Relaxed structures from a DFT study of Be on Si's site next to S on C's site in SiC (P63mc); 4H polytype, on the C site with 4 Si at 1.89 Å and the Si site with 4 C at 1.89 to 1.90 Å

They can include metastable forms, forms that only their symmetry keeps from distorting, and reference structures, such as a clean host or a free molecule. Many lattices were held, and may come from another functional. Learned potentials proposed many of the starting structures, and made any amorphous part.

A supercell with the defect (1 Be, 79 C, 1 S and 79 Si atoms), relaxed in r2SCAN:
160
Lattice="-6.1558 10.6622 0 7.6948 -2.6655 -10.0772 -12.3116 -5.3311 0" pbc="T T T"
Si -0.013 -5.345 -10.063
Si 1.537 -2.654 -10.058
Si 4.62 -2.654 -10.057
Si 3.076 0.005 -10.075
Si -10.768 2.665 -10.075
Si 0.016 5.318 -10.063
C -6.157 -5.338 -8.197
C -3.077 -5.339 -8.197
C -7.701 -2.665 -8.197
C -4.616 -2.666 -8.185
C -1.531 -2.664 -8.197
C 1.541 -2.662 -8.179
C 4.618 -2.664 -8.181
C -9.234 0 -8.189
C -6.161 0.003 -8.198
C -3.072 0.005 -8.199
C 0.003 0.001 -8.188
C 3.078 0.001 -8.188
C -10.773 2.666 -8.188
C -7.696 2.664 -8.189
C -4.623 2.661 -8.181
C -1.531 2.663 -8.18
C 1.539 2.665 -8.187
C -6.157 5.33 -8.183
C -3.078 5.337 -8.192
C 0.003 5.331 -8.181
Si -4.617 -6.221 -7.552
Si -6.175 -3.567 -7.587
Si -3.059 -3.568 -7.587
Si 0.002 -3.556 -7.556
Si -7.697 -0.888 -7.565
Si -4.616 -0.866 -7.595
Si -1.537 -0.885 -7.566
Si 1.539 -0.885 -7.553
Si 4.615 -0.888 -7.55
Si -9.234 1.777 -7.556
Si -6.157 1.78 -7.559
Si -3.077 1.784 -7.563
Si -0.002 1.779 -7.557
Si 3.073 1.777 -7.559
Si -7.695 4.438 -7.553
Si -4.615 4.438 -7.558
Si -1.541 4.439 -7.56
Si 1.54 4.441 -7.555
Si -3.077 7.105 -7.554
Si 0.002 7.109 -7.552
C -7.695 -6.219 -5.666
C -9.235 -3.555 -5.662
C -6.176 -3.567 -5.691
C -3.057 -3.567 -5.691
C -10.774 -0.889 -5.661
C -7.698 -0.888 -5.666
C -4.617 -0.866 -5.691
C -1.537 -0.887 -5.667
C 1.54 -0.887 -5.66
C -12.312 1.778 -5.661
C -9.235 1.777 -5.663
C -6.159 1.775 -5.661
C -3.078 1.777 -5.662
C 0.001 1.776 -5.66
C -10.773 4.443 -5.663
C -7.696 4.443 -5.667
C -4.617 4.442 -5.662
C -1.54 4.444 -5.663
C -6.155 7.108 -5.662
C -3.078 7.107 -5.662
Si -4.616 -2.669 -5.306
Si -9.228 -5.334 -5.033
Si -6.15 -5.348 -4.997
Si -7.703 -2.662 -5.047
Si -1.529 -2.661 -5.046
Si -9.238 0.004 -5.039
Si -6.168 0.006 -5.048
Si -3.066 0.007 -5.05
Si 0.006 0.002 -5.038
Si -13.851 2.667 -5.034
Si -10.773 2.669 -5.032
Si -7.697 2.67 -5.037
Si -4.618 2.665 -5.04
Si -1.537 2.67 -5.043
Si 1.537 2.665 -5.039
Si -9.239 5.315 -4.997
Si -6.159 5.327 -5.035
Si -3.079 5.331 -5.038
Si -0.001 5.334 -5.038
Si -4.612 7.996 -5.039
C -10.785 -2.668 -3.151
C -7.725 -2.67 -3.152
C -12.311 0 -3.151
C -6.166 0.017 -3.151
C -3.065 0.023 -3.152
C -7.692 2.663 -3.151
C -1.538 2.675 -3.153
C -7.663 7.993 -3.153
C -4.604 7.993 -3.153
C -9.236 -5.328 -3.147
S -4.616 -2.769 -3.14
C -9.237 0 -3.148
C 0.002 0 -3.149
C -13.853 2.65 -3.149
C -10.771 2.665 -3.149
C -4.617 2.661 -3.149
C -12.33 5.305 -3.148
C -9.216 5.308 -3.149
C -6.151 5.334 -3.148
C -3.078 5.325 -3.149
Si -7.665 -4.472 -2.515
Si -10.767 -4.446 -2.519
Si -12.314 -1.77 -2.52
Si -9.264 -1.778 -2.518
Si -13.852 0.886 -2.521
Si -10.776 0.898 -2.521
Si -7.711 0.913 -2.518
Si -4.617 0.896 -2.506
Si -1.518 0.914 -2.518
Si -15.378 3.553 -2.522
Si -12.316 3.569 -2.529
Si -9.23 3.575 -2.528
Si -6.158 3.557 -2.521
Si -3.08 3.555 -2.52
Si -7.722 6.191 -2.516
Si -4.616 6.215 -2.521
Si -6.122 8.882 -2.517
Si -6.343 -1.678 -2.442
Si -2.888 -1.676 -2.443
Be -10.772 5.908 -2.406
C -10.771 -4.445 -0.626
C -12.312 -1.777 -0.625
C -9.237 -1.778 -0.625
C -6.169 -1.768 -0.601
C -13.851 0.886 -0.624
C -10.772 0.888 -0.625
C -7.692 0.892 -0.624
C -4.615 0.887 -0.616
C -1.536 0.889 -0.625
C -15.388 3.554 -0.627
C -12.312 3.552 -0.626
C -9.229 3.555 -0.627
C -6.154 3.554 -0.624
C -3.078 3.552 -0.625
C -13.848 6.218 -0.618
C -10.772 6.204 -0.594
C -7.695 6.219 -0.618
C -4.617 6.22 -0.626
C -9.217 8.894 -0.601
C -6.15 8.884 -0.623
Si -10.775 -2.671 -0.004
Si -12.311 0.002 -0.006
Si -9.233 0.003 -0.006
Si -16.922 2.664 -0.001
Si -13.846 2.67 -0.011
Si -10.769 2.674 -0.015
Si -7.699 2.673 -0.002
Si -1.539 2.666 -0.003
Si -15.383 5.33 -0.001
Si -12.288 5.339 -0.006
Si -9.256 5.34 -0.006
Si -6.16 5.332 -0.001
Si -3.08 5.332 -0.008
Si -10.772 7.952 -0.012
